Simulation summary

Calculations on Cu2InAlSe4 (space group #164) with DFT (LDA) yield a volume per atom of 23.2 Å³/atom.
Calculations on SrPbHf2O6 (space group I-42m) with vdW-DF2 (remark: doubtful) yield an average electron effective mass of 0.48 m₀.